Crystal & Symmetry & System & Functional & Remark & Result \\
\hline
AlNb3 & Pm-3n & defect formed when C substituted on the Nb site rearranges & PBEsol + defect scattering theory & not checked against measurements; the lattice has imaginary phonons in one or more functionals; may not be converged with the cell's size; a host atom left its site as it relaxed; may depend on the cell's size & residual resistivity in the dilute limit 62.8 μΩ cm per at.% \\
Al3Ru2 & I4/mmm & C_i-V_Ru pair & PBEsol + defect scattering theory & not checked against measurements; only metastable, as the same atoms are lower as a pair & residual resistivity in the dilute limit (averaged over directions) 69.4 μΩ cm per at.% \\
AlCu & C2/m & N_i-V_Al pair, vacant Al 4i site, closest neighbor Cu (2.50 Å), cell angle β = 125° & RPBE + defect scattering theory & not checked against measurements; only metastable, as the same atoms are lower as a pair & residual resistivity in the dilute limit (averaged over directions) 28.0 μΩ cm per at.% \\
IrAl3 & P63/mmc & defect formed when Cl substituted on the Ir site rearranges & r²SCAN + defect scattering theory & not checked against measurements; the lattice has imaginary phonons in one or more functionals; may not be converged with the cell's size; a host atom left its site as it relaxed; may depend on the cell's size & residual resistivity in the dilute limit (averaged over directions) 168 μΩ cm per at.%; residual resistivity in the dilute limit (along a) 162 μΩ cm per at.%; residual resistivity in the dilute limit (along c) 179 μΩ cm per at.% \\
Al6Re & Cmcm & rearranged defect that began as C on Al's site, begun on the 8e Al site & r²SCAN + defect scattering theory & not checked against measurements; only the initial slope, as a whole at.% may add far less; a host atom left its site as it relaxed; another form has nearly the same energy & residual resistivity in the dilute limit (averaged over directions) 98.6 μΩ cm per at.%; residual resistivity in the dilute limit (along a) 155 μΩ cm per at.%; residual resistivity in the dilute limit (along b) 79.5 μΩ cm per at.%; residual resistivity in the dilute limit (along c) 60.9 μΩ cm per at.% \\
VAl3 & I4/mmm & O_i-v_V pair, Strukturbericht D0_22 & RPBE + defect scattering theory & not checked against measurements; only the initial slope, as a whole at.% may add far less & residual resistivity in the dilute limit (averaged over directions) 126 μΩ cm per at.% \\
ZrSi & Cmcm & C_i-V_Zr pair & RPBE + defect scattering theory & not checked against measurements & residual resistivity in the dilute limit (averaged over directions) 82.0 μΩ cm per at.% \\
NbSi2 & P6222 & interstitial C next to a vacancy of Nb, in a hole beside the vacant site & r²SCAN + defect scattering theory & not checked against measurements & residual resistivity in the dilute limit (averaged over directions) 84.9 μΩ cm per at.%; residual resistivity in the dilute limit (along a) 101 μΩ cm per at.%; residual resistivity in the dilute limit (along c) 52.2 μΩ cm per at.% \\
Ti5Si3 & P63/mcm & Cl_i-V_Ti pair, Ti vacancy at the 6g site & r²SCAN + defect scattering theory & not checked against measurements; only the initial slope, as a whole at.% may add far less & residual resistivity in the dilute limit (averaged over directions) 79.2 μΩ cm per at.%; residual resistivity in the dilute limit (along a) 97.8 μΩ cm per at.%; residual resistivity in the dilute limit (along c) 42.0 μΩ cm per at.% \\
WAl5 & P6322 & O_i-V_Al pair, Al vacancy at the 6g site & RPBE + defect scattering theory & not checked against measurements; only the initial slope, as a whole at.% may add far less & residual resistivity in the dilute limit (averaged over directions) 20.2 μΩ cm per at.% \\
ZrSi2 & Cmcm & N_i-V_Zr pair & r²SCAN + defect scattering theory & not checked against measurements & residual resistivity in the dilute limit (averaged over directions) 80.2 μΩ cm per at.%; residual resistivity in the dilute limit (along a) 57.1 μΩ cm per at.%; residual resistivity in the dilute limit (along b) 126 μΩ cm per at.%; residual resistivity in the dilute limit (along c) 57.8 μΩ cm per at.% \\